First-principles data

| Formula | Functional | Result |
|---|---|---|
| CuBr, doped with 10^16 cm⁻³ Li, grown at 100 °C with anion share 1 | HSE (33% exact exchange) defect energies in mass action | log₁₀(p/cm⁻³) 18.68; common logarithm of the solubility per cubic centimeter 21.43; chemical-potential supersaturation -0.402 eV |
| GaSe containing 10^16.9 Zn atoms/cm³, grown at 550 °C and anion richness 1 (0 = anion-poor, 1 = anion-rich) | Our DFT code (r²SCAN) | log₁₀(p/cm⁻³) 16.53; common logarithm of the solubility per cubic centimeter 16.98; chemical-potential supersaturation -0.0250 eV |
| CuGaO2 containing 10^16 Zn atoms/cm³, grown at 1100 °C, anion richness 1 (0 = anion-poor, 1 = anion-rich) and copper share 1 | Our DFT code (r²SCAN) | log₁₀(p/cm⁻³) 20.16; compensating charge density (log10 of the value in cm⁻³) 16.17; common logarithm of the solubility per cubic centimeter 20.92; chemical-potential supersaturation -1.38 eV |
| 33% AlSb-alloyed GaSb:Ge (N_Ge = 10^19.6 cm⁻³, T_growth = 700 °C, anion share = 0.5) | VASP (PBEsol with hybrid band edges) | log₁₀(p/cm⁻³) 19.46; common logarithm of the solubility per cubic centimeter 20.26; chemical-potential supersaturation -0.157 eV |
| GaP containing 10^18.5 Zn atoms/cm³, grown at 1000 °C and anion richness 0.7 (0 = anion-poor, 1 = anion-rich) | HSE (33% exact exchange) defect energies in mass action | log₁₀(p/cm⁻³) 18.34; common logarithm of the solubility per cubic centimeter 19.43; chemical-potential supersaturation -0.471 eV |
| CuGaS2, doped with 10^16 cm⁻³ Mg, grown at 950 °C with anion share 1 and copper share 1 | VASP (PBEsol with hybrid band edges) | log₁₀(p/cm⁻³) 18.33; common logarithm of the solubility per cubic centimeter 20.35; chemical-potential supersaturation -1.11 eV |
| InP, doped with 10^16.8 cm⁻³ Zn, grown at 620 °C with anion share 0.8 and 10^0 bar of hydrogen | Our DFT code (r²SCAN) | log₁₀(p/cm⁻³) 16.79; compensating charge density (log10 of the value in cm⁻³) 13.09; common logarithm of the solubility per cubic centimeter 18.40; chemical-potential supersaturation -0.458 eV |
| WS2 containing 10^18 As atoms/cm³, grown at 675 °C and anion richness 0.1 (0 = anion-poor, 1 = anion-rich) | Our DFT code (r²SCAN) | log₁₀(p/cm⁻³) 17.55; chemical-potential supersaturation -0.328 eV |
| GaSb containing 10^20.36 Zn atoms/cm³, grown at 700 °C and anion richness 0.8 (0 = anion-poor, 1 = anion-rich) | HSE (33% exact exchange) defect energies in mass action | log₁₀(p/cm⁻³) 20.35; common logarithm of the solubility per cubic centimeter 20.58; chemical-potential supersaturation -0.137 eV |
| SnS containing 10^20.3 Ag atoms/cm³, grown at 700 °C and anion richness 1 (0 = anion-poor, 1 = anion-rich) | HSE (33% exact exchange) defect energies in mass action | log₁₀(p/cm⁻³) 20.30; compensating charge density (log10 of the value in cm⁻³) 17.88; chemical-potential supersaturation 0.0230 eV |
| Si, doped with 10^19.84 cm⁻³ Ga, grown at 880 °C | VASP (PBEsol) | log₁₀(p/cm⁻³) 19.84; common logarithm of the solubility per cubic centimeter 19.84; chemical-potential supersaturation 0.00118 eV |
| ZnTe containing 10^17.9 P atoms/cm³, grown at 700 °C and anion richness 0.1 (0 = anion-poor, 1 = anion-rich) | VASP (PBEsol) | log₁₀(p/cm⁻³) 17.81; compensating charge density (log10 of the value in cm⁻³) 12.21; common logarithm of the solubility per cubic centimeter 20.05; chemical-potential supersaturation -0.848 eV |
| MoSe2 containing 10^19.78 Nb atoms/cm³, grown at 1100 °C and anion richness 0.7 (0 = anion-poor, 1 = anion-rich) | HSE06 defect energies with mass action | log₁₀(p/cm⁻³) 18.77; common logarithm of the solubility per cubic centimeter 20.94; chemical-potential supersaturation -0.805 eV |
| crystal of WSe2 with niobium doping of 10^19.6 per cm³, thermally annealed at 425 °C following 900 °C growth at anion share 0.3 under hydrogen at 10^−3.5 bar | VASP (PBEsol) | log₁₀(p/cm⁻³) 19.60; common logarithm of the solubility per cubic centimeter 21.12; chemical-potential supersaturation -0.802 eV |
| Ga-doped Ge with a doping level of 10^19.75 cm⁻³ and a growth temperature of 800 °C | VASP (PBEsol with hybrid band edges) | log₁₀(p/cm⁻³) 19.75; acceptor level above the valence band maximum 0.00817 eV; chemical-potential supersaturation -0.507 eV |
| aluminum-doped zinc-blende SiC (N_Al = 10^18.3 cm⁻³, T_growth = 1200 °C, anion share = 0.9) | VASP (PBEsol with hybrid band edges) | log₁₀(p/cm⁻³) 18.18; acceptor level above the valence band maximum 0.0839 eV; compensating charge density (log10 of the value in cm⁻³) 14.58; chemical-potential supersaturation -0.0872 eV |
| crystal of GaSb with tin doping of 10^19.45 per cm³, thermally annealed at 450 °C following 700 °C growth at anion share 0 under hydrogen at 10^−1 bar | Our DFT code (r²SCAN) | log₁₀(p/cm⁻³) 19.86; compensating charge density (log10 of the value in cm⁻³) 15.91; common logarithm of the solubility per cubic centimeter 20.53; chemical-potential supersaturation -0.429 eV |
| InAs with 47% GaAs, doped with 10^19.3 cm⁻³ Be, grown at 900 °C with anion share 0.7 | Our DFT code (r²SCAN) | log₁₀(p/cm⁻³) 19.30; acceptor level above the valence band maximum 0.0173 eV; chemical-potential supersaturation -0.431 eV |
| GaAs–GaP alloy (50% GaP) doped with Mg to 10^18.5 cm⁻³, grown at 1000 °C, anion share 0.2 and a hydrogen partial pressure of 10^−2 bar, with a post-growth anneal at 500 °C | VASP (PBEsol with hybrid band edges) | log₁₀(p/cm⁻³) 18.47; common logarithm of the solubility per cubic centimeter 18.65; chemical-potential supersaturation -0.0653 eV |
| B-doped Si with a doping level of 10^20.7 cm⁻³ and a growth temperature of 1200 °C | VASP (PBEsol with hybrid band edges) | log₁₀(p/cm⁻³) 20.70; common logarithm of the solubility per cubic centimeter 19.95; chemical-potential supersaturation 0.478 eV |
| B-doped Si with a doping level of 10^20.04 cm⁻³ and a growth temperature of 700 °C | VASP (PBEsol with hybrid band edges) | log₁₀(p/cm⁻³) 20.04; compensating charge density (log10 of the value in cm⁻³) 12.35; chemical-potential supersaturation 0.507 eV |
| crystal of GaAs with zinc doping of 10^18.8 per cm³, thermally annealed at 475 °C following 475 °C growth at anion share 0.7 under hydrogen at 10^−1 bar | VASP (PBEsol with hybrid band edges) | log₁₀(p/cm⁻³) 18.80; acceptor level above the valence band maximum 0.0223 eV; chemical-potential supersaturation -0.180 eV |
| 10% SnSe-alloyed SnS:Li (N_Li = 10^17 cm⁻³, T_growth = 400 °C, anion share = 1) | Our DFT code (r²SCAN) | log₁₀(p/cm⁻³) 19.78 |
| crystal of ZnSe with nitrogen doping of 10^18 per cm³, thermally annealed at 800 °C following 800 °C growth at anion share 0 under hydrogen at 10^0 bar | HSE (33% exact exchange) defect energies in mass action | log₁₀(p/cm⁻³) 17.74 |